DFT results

compound & system & theory & Pb–N(ligand ring) bond length (mean) [Å] & mean lead–oxygen distance for coordinated OH⁻ [Å] & mean Pb–O(water) bond distance [Å] & number of hydrogen bonds donated to outer-sphere water molecules & number of HOH···solute hydrogen bonds from the outer waters \\
\hline
aqueous [Pb(C$_3$H$_4$N$_2$)(OH)(H$_2$O)$_2$]⁺ ion & seesaw, singlet, ligand bound by 1 ring N, protonated at ring N; ligand, in any protonation state: imidazole & B3LYP-D4/C-PCM with 12 explicit outer waters & 2.452 & 2.269 & 2.609 & 6 & 3 \\